formula; symmetry; system; method; remark; result
bare wurtzite ZnO(10-10); -; ordered monolayer of the phosphonic acid C12H24F3O3P (R-PO(OH)2 → RPO3H* + H*, R = 12,12,12-trifluorododecyl, H* on a surface anion), 2.39 molecules per nm², 2 per cell; rev-vdW-DF2; "this kind of calculation missed its lab check; such tilts were far too large; protons moved, so the layer isn't quite the equation's product"; tail tilt ⟨θ⟩ from the surface normal 63 °
romarchite (stannous oxide); -; N replacing O, charge -1, S4 but nearly D2d symmetry; r2SCAN meta-GGA; -; "mean separation of the defect's nitrogen atom from 4 neighbouring tin atoms 2.171 Å; total spin magnetic moment 0 μ_B"
AlN (aluminum nitride); P63mc, hexagonal; interstitial H at the threading mixed (a+c) dislocation, 1/3⟨11-23⟩(1-100) slip system, dislocation line along [0001], lowest-energy core configuration found, 1 defect per 10.0 Å of dislocation length; HSE06 on r²SCAN geometries; "the same calculation in r2SCAN missed its lab check in Si; may not be converged with the cell's size"; "E_b to the dislocation (E_b > 0 attractive), E_F − E_VBM = 1.35 eV 2.25 eV; E_b to the dislocation (E_b > 0 attractive), E_F − E_VBM = 4.15 eV 2.21 eV"
P63mc ZnO containing 1.2×10²¹ cm⁻³ of Ge_Zn substitutional defects (2.78% of Zn sites); -; neutral dopants in a periodic supercell, lattice constants fixed at the undoped r2SCAN values, 3m site symmetry, without SOC; LAK on r²SCAN geometries; "not checked against measurements; another form is close in energy, and other methods may prefer it"; Fermi energy measured from the bottom of the conduction band in the dopant-free host with as many added electrons and a uniform neutralizing background 1.653 eV
Pca2₁ HfO2 with 6.25% La on cation sites and compensating vacancies on 1.56% of O sites, dopants filling adjacent cation planes perpendicular to the b axis in turn; -; polarization flipped uniformly in a stress-free Hf30La2O63 cell, polar layers and nonpolar spacers trading roles; DFT-LDA; not checked against measurements; "energy offset of the reversed-polarization state from the starting state, without dopant migration 17.5 meV per formula unit; half the switched polarization along c 51.0 μC cm⁻²"
an extra Ga atom in amorphous ZrB2; -; relaxed from the largest voids, mean over sites; r2SCAN meta-GGA; "this method missed its lab check; a learned potential made the glass; single hops understate the barrier to diffusion"; "lowest hopping barrier (single jump) 1.68 eV; E_sol at the saddle point of the easiest hop, referenced to bulk Ga 2.38 eV"
sapphire (aluminum oxide); -; C replacing O next to Mg replacing Al, charge -1, spin 1, about C1 symmetry, nucleus: Al with 5 O at 1.87 to 2.01 Å and 1 C at 1.90 Å, 1.9 Å from the atom with the most spin; PBEsol on HSE06 geometries; -; "aluminum-27 nuclear quadrupole coupling eQV_zz/h -13.6 MHz; atomic spin population (Voronoi partitioning) 0.015 electrons"
c-indium(III) oxide; -; Ti replacing In next to an O interstitial, charge +2, spin 1/2, on the In site with 6 O at a mean 2.19 Å, about C1 symmetry, nucleus: In with 6 O at 2.09 to 2.27 Å, 2.27 Å from the atom with the most spin; PBEsol on HSE06 geometries; -; "e²Qq/h of ¹¹⁵In 238 MHz; atomic spin population (Voronoi partitioning) -0.002 electrons"
manganese diffusing through bulk ruthenium; -; -; r2SCAN meta-GGA; this method missed its lab check; overall diffusion activation energy (migration plus any defect formation) 4.98 eV
β-Si3N4(0001) with 6.0 NH2/nm² and 6.0 NH/nm²; -; band of the symmetric Ru-C stretch of C bonded to O and Ru (one mode per cell) at the reacting site after the step Ru(chd)(CO)3 → Ru(chd)(CO)2* + CO (chd = 1,3-cyclohexadiene), 1.5 nm² surface cell; rev-vdW-DF2; the product may have lower forms; ⟨d⟩ of the stretching bonds 1.889 Å
antipolar orthorhombic (Pbca) ZrO2 with Ga on 6.25% of the cation sites and compensating vacancies on 1.56% of the O sites; -; clamped to the polar phase's (111) plane at -3% biaxial strain, in its own lowest orientation, one quasi-random Zr30Ga2O63 cell; DFT-LDA; not checked against measurements; "smallest pseudocubic lattice constant 4.923 Å; middle pseudocubic lattice parameter 4.989 Å; largest of the three pseudocubic cell lengths 5.143 Å"
fluorinated anatase TiO2(001), with 4.7 terminal F per nm²; -; etch step HCl(g) → Cl (on 1 Ti) + H (on 1 O), with the surface's Ti-F formed (HCl splitting its H-Cl bond, starting over Ti and O), 1.28 nm² cell; RPBE//r²SCAN+rVV10; "not checked against measurements; other bonds change too"; overall reaction energy of the same dissociative step from non-interacting reactants to the most stable final state found (which may not be bonded as written) 0.08 eV
wurtzite GaN; P63mc; Fe on Ga's site next to interstitial Li, charge 0, spin 2, about Cs symmetry, nucleus: N with 1 Li at 1.89 Å, 3 Ga at 1.93 to 1.97 Å and 1 Fe at 2.15 Å, 2.15 Å from the atom with the most spin, mean of 2 alike; HSE06 hybrid DFT; -; "¹⁴N isotropic hyperfine coupling constant 3.58 MHz; axial part b of the ¹⁴N hyperfine interaction (A∥ = a_iso + 2b) 0.66 MHz; ¹⁴N NQCC -1.15 MHz; EFG asymmetry parameter η 0.69; atomic spin population (Voronoi partitioning) 0.048 electrons; l = 0 projected spin population in the atom's PAW sphere 0.005 electrons"
the gas-phase dissociative electron attachment e⁻ + HiPr-fmd → CH3CHNCHNHCH(CH3)2 + CH3⁻; -; parent molecule: N,N'-diisopropylformamidine; CCSD(T)//ωB97X-D3(BJ); not checked against measurements; thermodynamic energy threshold E_thr at 0 K 3.28 eV
H in-diffusion at Rh(211) (stepped surface); -; θ_H = 1.4 atoms/nm², lowest surface minimum → lowest subsurface minimum ≤ 2.15 Å deep; rev-vdW-DF2; this method missed its lab check; "overall barrier height excluding zero-point energy 0.89 eV; ZPE correction to the activation energy 0.02 eV; pre-exponential factor k_0 of the rate coefficient at 300 °C 5.6e+12 s⁻¹"
monoclinic ZrO2; P21/c; Sc on Zr's site next to Ta on Zr's site, charge -1, spin 1/2, about C1 symmetry, nucleus: O with 3 Zr at 2.15 to 2.27 Å and 1 Ta at 2.16 Å, 2.16 Å from the atom with the most spin; DD-PBE0 on HSE06 geometries; -; "¹⁷O isotropic hyperfine coupling constant 0.84 MHz; axial component of the ¹⁷O hyperfine tensor, (A∥ − A_iso)/2 -3.72 MHz; ¹⁷O quadrupolar coupling constant C_Q -1.11 MHz; atomic spin population (Voronoi partitioning) 0.038 electrons"
NH3-assisted hydrolysis of the Si–H bond of the silicon cluster model Si(SiH3)(OH)2-H in aqueous solution; -; microsolvated by 3 extra waters, 1 mol/L etchant, associative route; DLPNO-CCSD(T)/CBS//B3LYP-D4 plus ωB97M-V/SMD solvation; this method missed its lab check; "Gibbs energy of activation at 25 °C taken as the largest increase from the reactants or any preceding minimum 81.4 kJ mol⁻¹; log₁₀(k_TST/s⁻¹) per bond (25 °C, [etchant] = 1 M) -1.5"
Ge–Si bond cleavage in Ge(SiH3)(OH)2-SiH3 (a cluster model of SiGe) by HF in aqueous solution; -; microsolvated by 6 extra waters, 1 mol/L etchant, associative route; ωB97M-V/SMD//B3LYP-D4; "this method missed its lab check; the change with temperature is unreliable; ωB97M-V's barriers for Ge and SiGe are far above those from measured etch rates"; "Gibbs energy of activation at 80 °C taken as the largest increase from the reactants or any preceding minimum 158.1 kJ mol⁻¹; log₁₀(k_TST/s⁻¹) per bond (80 °C, [etchant] = 1 M) -10.5"
h-boron nitride; P63/mmc, hexagonal; C replacing B next to C replacing N, at the measured lattice, charge 0, C2v symmetry, local vibrational mode: the only one, shared by the defect's C and C; HSE06 hybrid DFT; may lie within the host's longitudinal optical band; mode frequency (harmonic) 1606 cm-1
clean RuAl(110); -; Ru atom (bonded to 4 C, and to 2 Ru and 2 Al of the surface) of intact adsorbed (benzene)(1,3-cyclohexadiene)ruthenium, areal coverage of 1.00 per square nanometer; r²SCAN ΔSCF on r²SCAN+rVV10 geometries; "its lab check passed, but had no case like this; partly dissociated, with a bond stretched by over 18%; its calibration, in a metal, may not carry over; at best metastable, as a reacted form is lower; less sure for a transition metal in a compound"; binding energy of the Ru 3d5/2 photoemission line (zero at the Fermi level, calibrated using one measured line) 279.45 eV
AlN in the flat-layer P6_3/mmc-type hexagonal structure (planarity imposed), with Zn on 12.5% and Sn on 12.5% of cation sites; -; zero external stress, random alloy modelled by one Al36Zn6Sn6N48 SQS; DFT-LDA; not checked against measurements; energy referenced to the wurtzite polymorph 247.6 meV per formula unit
α-phase Ga2O3 (space group R-3c) with 6.25% of the Ga atoms replaced by Zr (2.6×10²¹ cm⁻³); -; non-SOC calculation, ordered array of neutral impurities, host at its undoped r2SCAN lattice constants; HSE06 on r²SCAN geometries; this method missed its lab check; "optical effective mass along the c axis (undoped host, rigid bands, same electron concentration) 0.538 m0; Drude effective mass transverse to the c axis of the dopant-free host with the same number of electrons in rigid bands 0.501 m0"
amorphous Si2N2O with one added W atom; -; average of the lowest-energy sites of the cells; DD-PBE0 on r²SCAN geometries; "not checked against measurements; a learned potential made the glass; the guest binds to a flaw of the glass in some cells"; "(+3/+2) level relative to the valence band maximum 0.88 eV; (+2/+1) level relative to the valence band maximum 1.83 eV; (+1/0) level relative to the valence band maximum 2.85 eV"
Pt(111), with a quarter layer of O in fcc hollows (2×2); -; recoil ejection of O from the surface, kick along the outward normal to the O atom, which has 3 O-Pt bonds to the surface and is outermost, 1.07 nm² cell at 0 K, one trajectory after a recoil of 4.428 eV; r²SCAN molecular dynamics; -; "local magnetic moment in the atomic spheres of the O at 7.76 fs 0.00 μ_B; local magnetic moment in the atomic spheres of the O at 18.26 fs 1.19 μ_B; local magnetic moment in the atomic spheres of the O at 34.55 fs 1.38 μ_B; local magnetic moment in the atomic spheres of the O at 55.55 fs 1.48 μ_B"